Within r2SCAN+rVV10, K2BaMo2O8 in R-3m is found to have a modulus of rigidity of 19 GPa and a modulus of elasticity of 49 GPa.

Na2SO4 in I-42d was studied in PBE, where its modulus of rigidity equals 8.2 GPa and its modulus of elasticity equals 23 GPa. In experiments on Na2SO4 (thenardite, Fddd), the shear modulus is 22.3 GPa (single crystal, 298 K, isotropic average).

Within r2SCAN, L12 PbPt3 is found to have a modulus of rigidity of 47 GPa and a modulus of elasticity of 130 GPa.

Within r2SCAN, tetragonal AlOHF2 in I41/amd is found to have a modulus of rigidity of 58 GPa and a modulus of elasticity of 140 GPa.

LaTaRu4Ge3 in I4mm was studied in r2SCAN, where its modulus of rigidity equals 83.6 GPa and its modulus of elasticity equals 215 GPa.

monoclinic BeK2SiS4 in C2 was studied in r2SCAN, where its modulus of rigidity equals 11 GPa and its modulus of elasticity equals 28 GPa.

Within r2SCAN+rVV10, tetragonal SnHgCs2Te4 in I-42m is found to have a modulus of rigidity of 10 GPa and a modulus of elasticity of 26 GPa.

β-USi2 in P6/mmm was studied in r2SCAN, where its modulus of rigidity equals 65 GPa and its modulus of elasticity equals 162 GPa.

Na2Te in Fm-3m was studied in r2SCAN+rVV10, where its modulus of rigidity equals 12 GPa and its modulus of elasticity equals 31 GPa.

ZrFe4P12 in Im-3 was studied in r2SCAN, where its modulus of rigidity equals 135 GPa and its modulus of elasticity equals 321 GPa.

Within PBE, orthorhombic Ga2Pt4RhSi in Pbam is found to have a modulus of rigidity of 38 GPa and a modulus of elasticity of 106 GPa.

hexagonal AlTi2B2 in P-6m2 was studied in PBE, where its modulus of rigidity equals 137 GPa and its modulus of elasticity equals 318 GPa.

hexagonal SnCuSc in P63mc was studied in r2SCAN, where its modulus of rigidity equals 62 GPa and its modulus of elasticity equals 152 GPa.

orthorhombic Cu2Cl3 in Imm2 was studied in r2SCAN+rVV10, where its modulus of rigidity equals 8 GPa and its modulus of elasticity equals 23 GPa.

trigonal CrLiRbO4 in P31c was studied in r2SCAN+rVV10, where its modulus of rigidity equals 14 GPa and its modulus of elasticity equals 37 GPa.

tetragonal europium iron arsenide in I4/mmm was studied in r2SCAN, where its modulus of rigidity equals 34 GPa and its modulus of elasticity equals 86 GPa.

Within PBE, tetragonal LiKTe in P4/nmm is found to have a modulus of rigidity of 12 GPa and a modulus of elasticity of 30 GPa.

tetragonal Bi2LuO4I in P4/mmm was studied in PBE, where its modulus of rigidity equals 37 GPa and its modulus of elasticity equals 93 GPa.

Within r2SCAN, orthorhombic In2SiTe5 in Imm2 is found to have a modulus of rigidity of 10 GPa and a modulus of elasticity of 27 GPa.

Within r2SCAN, trigonal PbZnCa in P3m1 is found to have a modulus of rigidity of 24 GPa and a modulus of elasticity of 60 GPa.

Within r2SCAN+rVV10, α-sodium vanadium trioxide is found to have a modulus of rigidity of 21 GPa and a modulus of elasticity of 53 GPa.

Within r2SCAN, cubic Be2V in Fd-3m is found to have a modulus of rigidity of 152 GPa and a modulus of elasticity of 349 GPa.

tetragonal Ru3Nd2Si3 in P4/nmm was studied in r2SCAN, where its modulus of rigidity equals 63.5 GPa and its modulus of elasticity equals 159 GPa.

orthorhombic Ni2TiSc2Si3 in Cmcm was studied in PBE, where its modulus of rigidity equals 66 GPa and its modulus of elasticity equals 170 GPa.